First-principles data

| Formula | Space group | Functional | Remark | Maximum zone-center phonon frequency (no LO-TO splitting) [cm^-1] |
|---|---|---|---|---|
| Ca2TiSnO6 | I4/m | MACE-MPA-0 (machine-learned potential) | without LO-TO splitting | 770 |